DFT results

compound; system; theory; remark; initial-state chemical shift of the In 1s binding energy from its mean in the defect-free film [eV]; In 1s binding energy shift in the initial-state approximation, relative to the same atom without the defect [eV]
InGaZnO4 with an amorphous structure; "In atom (with a share of the trapped electrons; neighbours O at 2.16, 2.16, 2.21 and 2.29 Å; nearest metal Zn at 2.79 Å; 1.71 Å from the defect) at an O vacancy (charge 0; the missing O was bonded to 1 In and 3 Zn; nearest metals Zn at 1.6 Å, In at 1.7 Å, Zn at 1.8 Å, Zn at 2.8 Å and Zn at 3.3 Å)"; r2SCAN; "not checked against measurements; a learned potential made the glass; includes a lasting rearrangement of the glass; with the core hole its sign may differ"; 0.10; 0.17